Calculated properties

- PdAlO2 (R-3m): r2SCAN meta-GGA misfit strain for the best simple symmetry-preserving match to SrTiO3(111) 2.4 %
- AlInO2 (R-3m): r2SCAN meta-GGA misfit strain for the best simple symmetry-preserving match to SrTiO3(111) 4.6 %